Q: What does MACE-MPA-0 (machine-learned potential) give for CoRu3Ag6Cu6 (space group Pm, No. 6)?
A: The volume is 15 Å^3/atom.

Q: What does PBEsol+DMFT give for V(Ir)^{0} in ScTiIrCo (space group F-43m, No. 216) (32-atom simulation cell)?
A: The maximum long-time d-shell magnetic moment in the paramagnetic phase is 0.681 μB and the largest equal-time local magnetic moment of any d shell is 1.611 μB.

Q: What does LDA give for S(Te) in La5InTe4 (space group I4/m, No. 87) (1 in every 16 substituted) (remark: doubtful: it includes the strain energy of another functional's geometry)?
A: The substitutional energy is -1.0 eV.

Task: estimate the WC result for AgAuSn2 (space group Pnnm, No. 58) (remark: doubtful: it includes the strain energy of another functional's geometry).
Answer: E_mix (ref. AuSn and AgSn, both P63/mmc) -18.44 meV atom⁻¹